CdMg3S3Te in P3m1, no. 156, neutral point defect Vac_S (next to 3 Cd and 1 Mg), 32-atom cell | HSE06@PBE | computed max. energy gap near E_F: 1.519 eV | computed HOMO-LUMO gap: 1.519 eV
SnCuS2 in P4mm, no. 99, 2D form, 2 layers | rSCAN (remark: doubtful: the k-mesh, or the interpolation on it, may be too coarse) | density of electronic states g(E) within roughly 0.2 eV on either side of the Fermi level: 0.383 states/eV per atom
ordered Sc0.5Al0.5N in P4/mmm, no. 123, (110)-oriented surface, 8.7 Å film | LDA | E_vac − E_CBM: 2.58 eV
Pd3P in Pnma, S substituting for P, 1 in 8 | r2SCAN | cell parameter a: 6.057 Å | unit-cell parameter b: 7.453 Å | lattice parameter c: 5.218 Å | average nearest-neighbor distance at the 8-coordinate dopant site: 2.460 Å | change in average atomic volume: 0.493 %
Hf3C2N in Immm, no. 71, (001)-oriented surface, 4.9 Å film | PBE | electron work function: 3.32 eV
rocksalt zirconium mononitride, point defect P_N, 25% P | r2SCAN | density of electronic states g(E) within roughly 0.4 eV on either side of the Fermi level: 0.379 states/eV per atom
molybdenum mononitride (MoN) in P3m1, no. 156, point defect C_N, 1 in 18 | PBE | density of electronic states g(E) within roughly 0.4 eV on either side of the Fermi level: 0.544 states/eV per atom
pseudobrookite iron(III) titanate, (001)-oriented surface, 10.1 Å film | PBE (remark: not the ground state) | surface energy γ: 0.67 J/m²